[PBEsol] RhNiCuGa (F-43m), (110) surface, 6.1 Å film: work function φ = 4.97 eV
[r2SCAN+D3(BJ)] tetragonal TiNbSe (P4/nmm), atomically thin sheet, 1L nanosheet: work function φ = 4.39 eV
[WC] trigonal HfNiAuAl (101̄0) surface (P3̄m1), 11.0 Å slab: work function φ = 3.73 eV
[r2SCAN+SOC] tetragonal ZrInTe (100) surface (I4/mmm), 6.0 Å slab: work function φ = 4.17 eV
[r2SCAN+SOC] IrRh3 (Pm-3m), (111) surface, 10.9 Å film: work function φ = 5.23 eV
[PBEsol] tetragonal Sc₅IrNi₄ (101) surface (P4/mmm), 9.2 Å slab: work function φ = 3.73 eV
[HSE06] tetragonal NbCu₂ (100) surface (I4/mmm), 5.4 Å slab: work function φ = 4.21 eV
[PBEsol] tetragonal Zr₄AuIn₃ (110) surface (P4/mmm), 8.8 Å slab: work function φ = 3.92 eV
[SCAN+rVV10] SrGe, (001)-oriented film, with a thickness of about 10 Å: work function φ = 3.10 eV
[PBEsol] tetragonal Mg₂Au₂Ag (101) surface (P4/mbm), 11.9 Å slab: work function φ = 3.84 eV
[rev-vdW-DF2] rhombohedral BaPdAg₂ (112̄0) surface (R3̄m), 9.3 Å slab: work function φ = 3.64 eV
[PBEsol] Ti2ZnN, (10-10) film, about 13 Å thick, with Cr for the outermost Ti: work function φ = 3.71 eV
[HSEsol] tetragonal WFePt₂ (110) surface (P4/mmm), 5.8 Å slab: work function φ = 4.85 eV
[PBEsol] Sr4IrPd (C2/c), (001) surface, 9.6 Å film: work function φ = 2.54 eV
[HSE06] SnAsTe₃, Pb_As defect in a sheet, 1-in-7 replacement (remark: doubtful: the cells may differ in a second way, such as a distortion that only some of them made, so their differences needn't come from the stated change): work function φ = 5.03 eV
[HISS] monoclinic La₂PdAl₂ (110) surface (C2/m), 8.4 Å slab: work function φ = 3.29 eV